Calculated properties

## WS2, S primary knock-on atom (PKA), 2H polytype, bonded to 3 W, 150-atom cell at 0 K, at r2SCAN+rVV10's lattice
r2SCAN molecular dynamics results
remark: not checked against measurements
mean TDE (threshold displacement energy) for any persistent damage, from 6 random directions: 21.7 eV
⟨Ed⟩ (Frenkel pair, not necessarily of the recoiling atom), 6 random directions: 21.7 eV

## Si2N2O, recoiling N atom, sinoite structure, axes c < b < a, bonded to 3 Si, 200-atom cell at 0 K
r2SCAN molecular dynamics results
remark: this method missed its lab check in oxides
mean TDE (threshold displacement energy) for any persistent damage, from 6 random directions: 19.5 eV
minimum displacement threshold energy over 12 directions tested, for any lasting defect: 15.0 eV
⟨Ed⟩ (Frenkel pair, not necessarily of the recoiling atom), 6 random directions: 20.2 eV
lowest displacement threshold energy (Frenkel pair of any atom, not necessarily the PKA) among 12 directions: 15.0 eV